Computed values

When the neutral Mn_{Au} defect in Mn2AuS4 [#227] (28-atom supercell, elemental reference states) is calculated with HSE06 hybrid DFT (remark: doubtful: it includes the strain energy of another functional's geometry), the formation enthalpy is -2.26 eV.

We ran DFT (PBEsol) on Ca substituting for Sr in SrFeB [P4/nmm] (1 in 8) and found that its density of states within about 0.4 eV of the Fermi energy is 0.794 states/eV per atom, its spin polarization around the Fermi energy is -29.33 %, its net spin magnetisation per cell is 6.591 Bohr magnetons and its highest spin magnetic moment among all atomic sites is 0.740 Bohr magnetons.

When a 2D slab of HfTaSe2Te2 [#8] (3 layers thick) is calculated with GAM (remark: doubtful), the workfunction is 4.22 eV.

When the (110) surface of Ir3InAl2 [#123] (slab thickness = 8.4 Å) is calculated with DFT (PBEsol), the workfunction is 4.99 eV.

We ran r2SCAN meta-GGA on the (10-10) surface of NaTl2CrCl6 [P-3m1] (6.0 Å film) and found that its conduction band minimum below the vacuum level is 4.09 eV.

We ran TASK on the (10-11) surface of hexagonal diamond Si [P63/mmc] (10.3 Å film, hydrogen-capped) and found that its IP is 4.71 eV.

When the neutral Pt_{P} defect in BaPtP2 [#10] (32-atom supercell, elemental reference states) is calculated with HSE06 hybrid DFT (remark: doubtful: it includes the strain energy of another functional's geometry), the formation enthalpy is 1.13 eV.

We ran TM on Ni2AuGa [#51] (remark: doubtful: it includes the strain energy of another functional's geometry) and found that its formation energy is -0.25 eV atom⁻¹.